First-principles data

## [TeO(C₂O₄)(OH)₃]⁻ in aqueous solution, distorted octahedral, singlet, ligand bound by 2 carboxyl O; ligand, in any protonation state: oxalate
B3LYP-D4/C-PCM with no outer waters results
Te–O(carboxy) bond length, shortest: 2.099 Å
maximum Te–O(carboxyl) bond distance: 2.119 Å
bond distance between tellurium and the oxo oxygen: 1.837 Å
length of the shortest Te–OH bond: 1.960 Å
Te–OH bond length (max): 1.984 Å